Calculated properties

According to DFT-r2SCAN, rhombohedral MgPd12Ti6 [R-3] has a Ti-3d N(E_F) per eV per Ti atom of 1.36 and a Pd-4d N(E_F) per eV per Pd atom of 0.23.

At the DFT-r2SCAN level, tetragonal Al5CoV [P4/mmm] shows a V-3d N(E_F) per eV per V atom of 0.77, a Co-3d N(E_F) per eV per Co atom of 0.41 and an Al-3p N(E_F) per eV per Al atom of 0.12.

According to DFT-r2SCAN, orthorhombic C4PdZr6 [Cmcm] has a Zr-4d N(E_F) per eV per Zr atom of 0.42, a Pd-4d N(E_F) per eV per Pd atom of 0.17 and a C-2p N(E_F) per eV per C atom of 0.093.

At the DFT-r2SCAN level, tetragonal AgIn3La12 [P4/mmm] shows a La-5d N(E_F) per eV per La atom of 1.19, a La-4f N(E_F) per eV per La atom of 0.11, an Ag-4d N(E_F) per eV per Ag atom of 0.097, an In-5s N(E_F) per eV per In atom of 0.012 and an In-5p N(E_F) per eV per In atom of 0.51.

At the DFT-r2SCAN level, orthorhombic NiScZr2 [Cmcm] shows a Sc-3d N(E_F) per eV per Sc atom of 0.79, a Zr-4d N(E_F) per eV per Zr atom of 0.96 and a Ni-3d N(E_F) per eV per Ni atom of 0.38.

At the r2SCAN+rVV10 level, tetragonal Ba2Bi2SY2 [I4/mmm] shows a Ba-5d N(E_F) per eV per Ba atom of 1.30, an Y-4d N(E_F) per eV per Y atom of 1.19, a Bi-6s N(E_F) per eV per Bi atom of 0.014, a Bi-6p N(E_F) per eV per Bi atom of 0.086 and a S-3p N(E_F) per eV per S atom of 0.074.

At the DFT-r2SCAN level, YScMgAg [P4mm] shows an Y-4d N(E_F) per eV per Y atom of 1.23, a Sc-3d N(E_F) per eV per Sc atom of 1.31 and an Ag-4d N(E_F) per eV per Ag atom of 0.072.

According to DFT-r2SCAN, trigonal N2Sn2Ti3V [P3m1] has a Ti-3d N(E_F) per eV per Ti atom of 0.95, a V-3d N(E_F) per eV per V atom of 1.04, a Sn-5s N(E_F) per eV per Sn atom of 0.031, a Sn-5p N(E_F) per eV per Sn atom of 0.20 and a N-2p N(E_F) per eV per N atom of 0.067.